Computed values

With DFT (r2SCAN), we obtain for Ba$_{3}$FeN$_{3}$ in P6$_{3}$/m an E$_{f}$ of -0.74 eV atom⁻¹.
With DFT (r2SCAN), we obtain for Mg$_{8}$CrPd$_{40}$Sb$_{7}$ in I4/mmm (without spin polarization) a D$_{calc}$ of 9.51 g cm⁻³, a cohesive energy (E$_{coh}$) of 3.99 eV atom⁻¹ and a density of states at the Fermi level of 0.337 per eV per atom.
Calculations on LiCu$_{7}$ in Fm$\bar{3}$m with DFT (r2SCAN) yield a bulk modulus K of 136 GPa.
With r2SCAN+rVV10, we obtain for Sr$_{3}$AlAs$_{3}$ in Cmce a shear modulus μ of 27 GPa and a Young's modulus of 68 GPa.
Calculations on Hg$_{2}$CdSe$_{2}$S in P3m1 with the study of doping limits (r2SCAN+rVV10, against HSE06's band edges) yield a Fermi-level limit for hole doping, measured upward from the top of the valence band of -0.16 eV, an n-type doping limit below the CBM of -0.73 eV and a lower of the n-type and p-type doping limits of -0.73 eV.
With hybrid DFT (HSE06), we obtain for Sm$_{2}$(CN$_{2}$)$_{3}$ in C2/m (remark: 4f levels left out) a computed band gap E$_{g}$ of 3.57 eV.
With r2SCAN, against HSE06's band edges, we obtain for N in an interstitial position in Al$_{2}$AsP in P$\bar{4}$m2 a donor level below the CBM of 1.57 eV, an acceptor ionization energy of 1.44 eV and a deepest defect energy level (above the VBM or below the CBM, whichever is closer) of 0.48 eV.
Calculations on PrAuGe in P6$_{3}$mc with DFT (r2SCAN) yield a D$_{calc}$ of 9.79 g cm⁻³, a formation energy ΔE$_{cp}$ relative to the most competing phases of -43 meV per atom and a density of states at the Fermi level of 0.28 per eV per atom.